[r2SCAN+rVV10] orthorhombic diarsenic pentoxide: crystal density = 4.52 g cm⁻³, energy relative to competing phases = -155 meV/atom, cohesive energy = 4.17 eV atom⁻¹ [measured: cohesive energy = 4.32 eV per atom; As2O5 (amorphous): density = 4.32 g/cm³ (298 K)]
[r2SCAN] CaNi₄Sn (No. 216): total magnetic moment per atom = 0.00 μ_B/atom
[r2SCAN] PbAl2S3 (P-3m1), (0001) surface: workfunction = 7.51 eV
[r2SCAN+rVV10] Ta₄₉As₆Se₁₇ (No. 1): calculated bandgap energy = 0.00 eV
[an optimally tuned hybrid (PBE-based)] SbSBr (Pnma): optimally tuned αSR = 20.8 %, position variance ⟨r²⟩ − ⟨r⟩² of the tuning Wannier function = 3.56 Å²
[r2SCAN] SmMgCu (No. 189): bulk elastic modulus = 59 GPa
[r2SCAN] Rh2InAs (P21/c): bulk elastic modulus = 144 GPa
[r2SCANh] Cu12Hg5InSn5BSe18S6 (P1): crystal density = 6.15 g cm⁻³, energy relative to competing phases = 41 meV/atom